gas-phase ligand exchange Ir(EtCp)(cod) + Al(CH3)3 → Ir(CH3)(cod) + Al(EtCp)(CH3)2, cod: 1,5-cyclooctadiene by r2SCAN-D4//ωB97X-D3(BJ) (remark: not checked against measurements) → enthalpy change from reactants to products at 298 K 162.3 kJ mol⁻¹
isolated neutral Mg–Rh diatomic system, lowest electronic state found, head-on collision, by centre-of-mass energy by scalar-relativistic MP2 (remark: not checked against measurements) → minimum interatomic separation R_min in a collision at 1000 eV 0.507 Å, minimum interatomic separation R_min in a collision at 3000 eV 0.3375 Å
isolated neutral B–Ta diatomic system, lowest electronic state found by scalar-relativistic r2SCAN → energy gap between the two lowest electronic configurations found at 0.45 Å 0.78 eV, energy gap between the two lowest electronic configurations found at 0.5 Å 0.74 eV, energy gap between the two lowest electronic configurations found at 0.6 Å 0.68 eV, energy gap between the two lowest electronic configurations found at 0.7 Å 0.69 eV, energy gap between the two lowest electronic configurations found at 0.8 Å 0.34 eV, energy gap between the two lowest electronic configurations found at 1 Å 0.25 eV
Pca21-phase Hf0.5Zr0.5O2 with magnesium on 3.12% of its cation sites, 1.56% of its O sites vacant to compensate and a further 3.12% vacant without compensation, stress-free, one quasi-random Zr16Hf15MgO61 cell by DFT (LDA) (remark: not checked against measurements) → VRH bulk modulus 220 GPa, Hill-averaged shear modulus 102 GPa
an isolated pair of neutral B and Cl atoms, lowest electronic state found, the interaction energy over the bare nuclei's repulsion by scalar-relativistic r2SCAN (remark: not checked against measurements) → ratio of the interatomic potential to the unscreened nuclear Coulomb repulsion at 1.3 Å -0.00107, ratio of the interatomic potential to the unscreened nuclear Coulomb repulsion at 1.4 Å -0.00379
reaction Ir(EtCp)(CO)2* + H* → Ir(CO)2* + EtCpH* on Ir(111), EtCpH: 1-ethylcyclopentadiene by harmonic transition-state theory on rev-vdW-DF2 (remark: this method missed its lab check on barriers; the saddle is only one stage's, and another may be higher; DFT didn't follow the whole path) → log10 of the forward reaction rate per site in s⁻¹ at unit coverages and 200 °C -3.7, log10 of the forward reaction rate per site in s⁻¹ at unit coverages and 300 °C -0.9, log10 of the forward reaction rate per site in s⁻¹ at unit coverages and 400 °C 1.0, common logarithm of the rate constant of the back reaction in s⁻¹ per site, at 300 °C and unit coverages 1.2
tetragonal GeO2, arsenic-hydrogen pair (As(Ge)–H(i)), in its lowest form at each charge by DFT-HSE06 (remark: not checked against measurements) → change in defect formation energy at -1.5% volumetric strain under hydrostatic deformation, charge state 0 296 meV, change in defect formation energy at +1.5% volumetric strain under hydrostatic deformation, charge state 0 -289 meV, formation energy at -2% (001) biaxial strain relative to the unstrained crystal, q = 0 478 meV, formation energy at +2% (001) biaxial strain relative to the unstrained crystal, q = 0 -410 meV, change in defect formation energy at -1% strain under uniaxial stress along [100] for charge state 0, most favorable orientation 26 meV, change in defect formation energy at +1% strain under uniaxial stress along [100] for charge state 0, most favorable orientation -95 meV
NiSi in #62, diffusion of interstitial copper, axes b < a < c by PBEsol on r2SCAN geometries (remark: not checked against measurements) → migration energy along [010] 1.53 eV, in-plane migration barrier, (100) plane 1.79 eV, 3D migration barrier 1.79 eV, E_sol of Cu at the highest saddle point (μ_Cu = E_bulk) 3.26 eV, ΔE (true interstitial − most stable form, on a host atom's site) 0.24 eV, E_m for the direct interstitial mechanism, solute never residing on a host site 1.54 eV